DFT results

## Mg-Sc-Ir compound MgSc₃Ir₂, (110) film, thickness ≈ 9 Å, indices referred to the ordered cell, Pt substituted for the outermost Ir
HISS results
theoretical band gap: 0.00 eV

## Ti2Pd2InBi in I-42d
DFT-PBEsol results
theoretical band gap: 0.43 eV

## HfAu4Zn3 in Cmmm
DFT-r2SCAN results
theoretical band gap: 0.00 eV

## MgHfO₃ (magnesium hafnate) in No. 148, (101̄1) surface plane, slab thickness = 4.4 Å
DFT-PBEsol results
theoretical band gap: 3.95 eV